O⁻ formation from gaseous IrOF₃ by electron-induced ion-pair dissociation, leaving IrF₃⁺ was studied in r²SCAN-D4//ωB97X-D3(BJ) (remark: not checked against measurements; includes a large, rough spin-orbit shift; a ground state's spin is unsure), where its thermodynamic threshold energy at 0 K equals 13.57 eV. the gas-phase EI fragmentation pathway MoSCl₃ + e⁻ → MoSCl₂ + Cl⁺ + 2e⁻ was studied in PBE0-D3(BJ)//ωB97X-D3(BJ) (remark: not checked against measurements), where its thermodynamic threshold energy at 0 K equals 16.36 eV. the gas-phase ion-pair formation e⁻ + Ru(EtCp)Me(CO) → Ru(EtCp)Me⁻ + CO⁺ + e⁻ was studied in B2GP-PLYP-D3(BJ)//ωB97X-D3(BJ) (remark: not checked against measurements; a ground state's spin is unsure), where its thermodynamic threshold energy at 0 K equals 15.84 eV. the gas-phase electron-impact dissociative ionization e + CFI₂ → CI₂⁺ + F + 2e was studied in CCSD(T)//ωB97X-D3(BJ) (remark: not checked against measurements), where its thermodynamic threshold energy at 0 K equals 12.33 eV. Within r²SCAN-D4//ωB97X-D3(BJ), dissociative electron capture by gaseous AlCl(OH₂) to form the AlCl⁻ anion and neutral H₂O (remark: not checked against measurements) is found to have a thermodynamic threshold energy at 0 K of 0.01 eV. the gas-phase dissociative electron attachment e⁻ + GaMe2(PH3) → GaMe2⁻ + PH3 was studied in B2GP-PLYP-D3(BJ)//ωB97X-D3(BJ) (remark: not checked against measurements), where its thermodynamic threshold energy at 0 K equals -0.62 eV. the gas-phase dissociative electron attachment e⁻ + SiEt2Cl2 → SiEtCl2 + C2H5⁻ was studied in r²SCAN-D4//ωB97X-D3(BJ) (remark: not checked against measurements), where its thermodynamic threshold energy at 0 K equals 3.89 eV. the gas-phase dissociative ionization e⁻ + SiMe2(CF3) → SiMe2⁺ + CF3 + 2 e⁻ was studied in ωB97M-V//ωB97X-D3(BJ) (remark: not checked against measurements), where its thermodynamic threshold energy at 0 K equals 10.38 eV.